Calculated properties

zinc-blende GaAs in F-43m, B on Ga's site next to Mg on Ga's site, charge -1, atom: As with 1 B at 2.13 Å, 2 Ga at 2.46 Å and 1 Mg at 2.56 Å, 2.1 Å from the defect
functional: r2SCAN
As Bader charge q (ground state): -0.80 e
defect-induced change in the Bader charge on arsenic: -0.13 e